crystal, method, remark, result
P6_3/mmc Ru(10-11)/C2/c Bi2Se3O10(110), r2SCAN+rVV10, this method failed a lab check: work of separation, interfacial work of separation 1.09 J/m²
I4/mmm Ba2HfS4(001)/R-3 NiTiO3(10-11), r2SCAN+rVV10, -, interfacial work of separation 1.01 J/m²; minimum distance across the interface d_min 2.34 Å; interface dipole -1.68 eV
"Pnma ThS2(100) on F-43m InP(100), fit 4", r2SCAN+rVV10 with HSE06 band edges, -, VBO (ThS2 relative to InP) -0.866 eV; CBO (ThS2 relative to InP) -0.600 eV
C222_1 BaNb2O6(010) on C2/m AlNbO4(110), r2SCAN+rVV10 with HSE06 band edges, -, VBO (BaNb2O6 relative to AlNbO4) -0.172 eV; CBO (BaNb2O6 relative to AlNbO4) -0.946 eV
P-3m1 BaMg2P2(0001) on F-43m GaP(110), r2SCAN+rVV10 with HSE06 band edges, -, VBO (BaMg2P2 relative to GaP) -0.353 eV; CBO (BaMg2P2 relative to GaP) -0.809 eV
Pm-3m CsCl(110) on P-42_1m BaS3(001), r2SCAN+rVV10 with HSE06 band edges, -, VBO (CsCl relative to BaS3) -0.216 eV; CBO (CsCl relative to BaS3) 3.92 eV
P6_3/mmc Ti2InN(0001)/F-43m GaP(110), r2SCAN+rVV10 with HSE06 band edges, this method failed a lab check: a barrier's change between two metals on one substrate, φ_Bn 0.922 eV; φ_Bp 1.29 eV
vertical ZrNCl/GeI2 heterostructure of monolayers, r2SCAN+rVV10, -, interfacial binding energy (E_b) 10.9 meV Å⁻²; interfacial distance 3.57 Å; interface dipole -0.0266 eV